Simulation summary

PBEsol predicts that Co substituting for Fe in FeB (Cmcm) (1 in 12) has a density of states within about 0.4 eV of the Fermi level of 0.778 states/eV per atom, a spin polarisation near the Fermi level of -50.42 %, a net spin moment of the cell of 11.58 μB and a largest spin moment on one atom of 1.212 μB. PBEsol gives Se on the Sb site in monoclinic In7As5Sb2 (C2/m, monoclinic) (1 of 4 replaced) a density of states within about 0.4 eV of the Fermi level of 0.470 states/eV per atom. HSE06 gives Bi on the Mg site in hexagonal magnesium diboride (1 of 8 replaced) a density of states within about 0.4 eV of the Fermi level of 0.172 states/eV per atom. r2SCAN+rVV10 gives Pb on the In site in orthorhombic Sr5InGe2 (Fmmm, orthorhombic) (1 of 4 replaced) a density of states within about 0.4 eV of the Fermi level of 0.674 states/eV per atom. HSE06 predicts that Ni on the Al site in L12 titanium trialuminide (1 of 24 replaced) has a density of states within about 0.4 eV of the Fermi level of 0.370 states/eV per atom. SCAN+rVV10 gives monoclinic Nb2IrSi2 (C2/m, monoclinic) a density of states within about 0.4 eV of the Fermi level of 0.445 states/eV per atom. optB86b-vdW predicts that Hf on the Zr site in orthorhombic ZrI2Cl (Ama2, orthorhombic) (1 of 8 replaced) has a density of states within about 0.4 eV of the Fermi level of 0.583 states/eV per atom. r2SCAN+SOC predicts that Ba2Ag6As5 (I4/mmm) has a density of states within about 0.4 eV of the Fermi level of 0.212 states/eV per atom. HSE06 gives trigonal MgLaZn (P31m, trigonal) a density of states within about 0.4 eV of the Fermi level of 0.733 states/eV per atom. r2SCAN+SOC predicts that a neutral B interstitial defect in tetragonal La2Nb2O5S2 (I4/mmm, tetragonal) (33-atom supercell) has a density of states within about 0.4 eV of the Fermi level of 0.098 states/eV per atom. r2SCAN gives neutral antisite Co on the Ir sublattice (next to 1 Co, 8 Ir and 3 Ni) in monoclinic Ir6CoNi (C2/m, monoclinic) (32-atom supercell) a density of states within about 0.4 eV of the Fermi level of 0.953 states/eV per atom, a spin polarisation near the Fermi level of -15.79 %, a net spin moment of the cell of 16 μB and a largest spin moment on one atom of 1.936 μB. r2SCAN+D3(BJ) gives a neutral O interstitial defect in cubic V6RhCu (Pm-3, cubic) (32-atom supercell) a density of states within about 0.4 eV of the Fermi level of 0.971 states/eV per atom. OFR2 predicts that tetragonal Mg2Au9Ag (P4/mmm, tetragonal) has a density of states within about 0.4 eV of the Fermi level of 0.299 states/eV per atom. HSEsol gives Pt on the Cu site (site 1 of 2) in tetragonal NiCu6Zn (P4/mmm, tetragonal) (1 of 24 replaced) a density of states within about 0.4 eV of the Fermi level of 0.259 states/eV per atom. PBEsol gives Mo substituting for Si in Fe2Si (P-3m1) (1 in 12) a density of states within about 0.4 eV of the Fermi level of 0.693 states/eV per atom, a spin polarisation near the Fermi level of 20.42 %, a net spin moment of the cell of 25.23 μB and a largest spin moment on one atom of 2.556 μB. r2SCAN+rVV10 gives a neutral Al-on-Ti antisite in TiNiAl2 (P3m1) (36-atom cell) a density of states within about 0.4 eV of the Fermi level of 0.584 states/eV per atom.